Computed values

crystal, space group, system, theory, remark, result
monoclinic HfMoSb₄, "Cm, no. 8", "substitutional As on the Sb site (next to 3 Hf and 2 Mo), on 1 of 32 sublattice sites", rev-vdW-DF2, doubtful: it includes the strain energy of another functional's geometry, substitution energy -0.29 eV
orthorhombic YNbN₂O, "Pmc2₁, no. 26", -, r²SCAN, -, directionally averaged hole effective mass (harmonic mean) 0.931 m_0
orthorhombic CdHgAsBr, "Pmma, no. 51", "2D sheet, 2-layer", r2SCAN+D3(BJ), -, ionization energy 5.83 eV
trigonal InGa₃P₂As₂, "P3m1, no. 156", "neutral missing As atom (next to 4 Ga), supercell size: 32 atoms", HSE, -, calculated largest gap near E_F 0.417 eV; calculated occupied-unoccupied gap 0.000 eV
orthorhombic Ca₂CdAsBi(100) surface, "Cmc2₁, no. 36", 6.7 Å slab, HSE, -, calculated direct band gap 0.482 eV
Np2Pt2In, P4/mbm, "(100) surface, 7.6 Å film", GGA-PBEsol, not the ground state, magnetic moment per atom 1.63 μB/atom
tetragonal BaIr₄Si₄, "I4/m, no. 87", -, GGA-PBEsol, -, mean density of states in a window of roughly ±0.2 eV centred on E_F 0.327 states/eV per atom; Hill-averaged shear modulus G_H 60.52 GPa; Hill Young's modulus E_H 162.7 GPa; elastic modulus C11 229.5 GPa; elastic modulus C12 149.3 GPa; elastic modulus C13 137.9 GPa
orthorhombic Ca₅AuSi₂, "Fmmm, no. 69", "substitutional Ga on the Si site, on 1 of 8 sublattice sites", r²SCAN, -, mean density of states in a window of roughly ±0.4 eV centred on E_F 0.571 states/eV per atom
MgSiO₃ perovskite, -, "substitutional H on the O site (4-fold site), on 1 of 24 sublattice sites", HSE, -, substitution energy 7.21 eV
orthorhombic Fe₂CoPtB₂(110) surface, "Fmm2, no. 42", 7.4 Å slab, HISS, doubtful: it includes the strain energy of another functional's geometry, surface energy γ 1.67 J m⁻²
tetragonal Y₅ScIn₂N₂, "I4/mmm, no. 139", -, GGA-PBEsol, -, cell volume per atom 20.8 Å³/atom
cubic Ag₃VTe₄, "P-43m, no. 215", "substitutional Se on the Te site, on 1 of 16 sublattice sites", r²SCAN, -, a-axis lattice constant 6.392 Å; mean distance between the dopant and its 4 nearest neighbours 2.546 Å; relative change in volume per atom -0.761 %
monoclinic Cu₂HfSe₃, "P2₁/m, no. 11", -, SCAN0, -, calculated largest gap near E_F 2.006 eV; calculated occupied-unoccupied gap 2.006 eV
Sc5GeTe4, I4/m, "(100) surface, 4.6 Å film", PET-OMat-S (machine-learned potential), -, surface energy γ 0.65 J m⁻²
orthorhombic BaPdS₂, "Cmcm, no. 63", "substitutional Sb on the S site, on 1 of 16 sublattice sites", TASK, -, calculated largest gap near E_F 0.413 eV; calculated occupied-unoccupied gap 0.413 eV
tetragonal RuIr₄, "I4/m, no. 87", -, GGA-PBEsol, -, mean density of states in a window of roughly ±0.2 eV centred on E_F 0.877 states/eV per atom
monoclinic PtV₂Te₆, "C2/m, no. 12", "2D sheet, 1L", r2SCAN+D3(BJ), -, cleaving energy 0.48 J m⁻²
cubic Li₂PtH₆(111) surface, "Fm-3m, no. 225", 3.8 Å slab, optB88-vdW, doubtful: it includes the strain energy of another functional's geometry, surface energy γ 0.28 J m⁻²
orthorhombic TaPtSi, "Pnma, no. 62", -, GGA-PBEsol, -, cell volume per atom 14.9 Å³/atom
cubic IrAsTe, "P2₁3, no. 198", -, MACE-MPA-0 (machine-learned potential), -, E_form -0.43 eV atom⁻¹
tetragonal LaRh₂SbAs(100) surface, "P4/nmm, no. 129", 4.4 Å slab, PET-OMat-S (machine-learned potential), -, surface energy γ 0.80 J m⁻²
orthorhombic Ga₅P₂Sb₃(010) surface, "Imm2, no. 44", 10.3 Å slab, HSE, -, surface energy γ 0.52 J m⁻²
cubic TaFe₄Zn, "F-43m, no. 216", "neutral missing Ta atom, supercell size: 24 atoms", GGA-PBEsol, -, mean density of states in a window of roughly ±0.4 eV centred on E_F 0.847 states/eV per atom; spin polarisation of the electronic states near the Fermi level -7.59 %; total spin moment per cell 24.54 Bohr magnetons; highest spin magnetic moment among all atomic sites 1.706 Bohr magnetons
orthorhombic La₂AgCu, "Pmn2₁, no. 31", "substitutional Au on the Ag site, on 1 of 8 sublattice sites", GGA-PBEsol, -, substitution energy -1.16 eV